Computed values

| crystal | space group | system | expt. | method | remark | result |
|---|---|---|---|---|---|---|
| Mo1 N2 Nb1 | P-6m2, #187 | neutral carbon interstitial, 36-atom host supercell | - | optB88-vdW | - | average DOS within approximately ±0.4 eV of the Fermi level 0.444 states/eV per atom |
| ordered Mg₂Si₀.₅Ge₀.₅(11-20) surface | R-3m, #166 | 6.7 Å thick film | - | DFT (PBE) | - | electron work function 4.11 eV |
| elemental silicon | - | slab model of the (001) surface, thickness t ≈ 10 Å | - | DFT-LDA | doubtful | average DOS within approximately ±0.2 eV of the Fermi level 0.381 states/eV per atom |
| Y3InN4 | I4/mmm | Ga substituting for In, 1 in 4 | - | HSE06 hybrid DFT | - | theoretical widest DOS gap near the Fermi level EF 1.782 eV; theoretical HOMO-LUMO energy gap ΔEHL 1.782 eV |
| ordered Al₀.₅Ga₀.₅As(100) surface | P-4m2, #115 | 6.1 Å thick film | - | HSE06@PBE | - | ionization energy 5.57 eV |
| ordered W₀.₅Mo₀.₅STe | Cm, #8 | - | - | r²SCAN+D3(BJ) | - | harmonic mean of the directional hole effective masses 1.339 mₑ |
| 2H-elemental silver(10-10) surface | - | 12.4 Å thick film | Ag (fcc, Fm-3m): work function = 4.26 eV | revPBE | - | electron work function 4.08 eV |
| Al3 B1 P4 | P-43m, #215 | - | - | SevenNet-l3i5 (machine-learned potential) | - | atomic volume 17.7 Å³ per atom |